DFT results

Calculations on the (001) surface of Nb2MoGe6 in #21 (6.7-Å-thick slab) with DFT (r2SCAN) yield a work function Φ of 4.14 eV.

Calculations on Ta substituting for Al (6-fold site) in Pt2Al3 in P-3m1 (1 in 18) with r²SCAN-L yield a near-Fermi-level density of states (DOS, window half-width ≈ 0.4 eV) of 0.239 states/eV per atom.

Calculations on the (11-20) surface of Zr4SnC2Sb in P-6m2 (8.4 Å film) with DFT (r2SCAN) yield a surface energy σ of 1.77 J/m^2.

With HSEsol, we obtain for the (100) surface of ZrTi2In5 in I4/mmm (8.5 Å film) a near-Fermi-level density of states (DOS, window half-width ≈ 0.2 eV) of 0.552 states/eV per atom.